Simulation summary

## SiO₂(101) (α-cristobalite, 4.9 F nm⁻²), N atom (in C6H18N3Zr; bonded to 2 C and Zr; one of 2 alike) of reacted Zr(NMe2)4 (split into C6H18FN3Zr (with F from the slab, on O and Si) and C2H6N (on Si)), coverage 0.61 per nm²
r2SCAN on r2SCAN+rVV10 geometries results
remark: other products may be lower
N Bader charge (ground state): -1.29 e
N Bader charge (core-hole state, incl. hole charge): -1.21 e
increase in the adsorbate's Bader electron population with the core hole (an overestimate of the charge transfer): 0.12
full span of initial-state N 1s XPS shifts within the set of like atoms (highest − lowest): 0.21 eV

## hydroxylated monoclinic HfO2(-111), with 2.3 terminal OH, 2.3 bridging OH and 2.3 H2O per nm², surface O atom (bonded to 2 H and Hf; donating an H bond to F; 0.2 Å above the adsorbate-free surface's top heavy atom) beside reacted HF (split into F (on Hf) and H (on O)), coverage 0.76 per nm²
r2SCAN on r2SCAN+rVV10 geometries results
remark: other products may be lower
O Bader charge (ground state): -1.33 e
O Bader charge (core-hole state, incl. hole charge): -1.04 e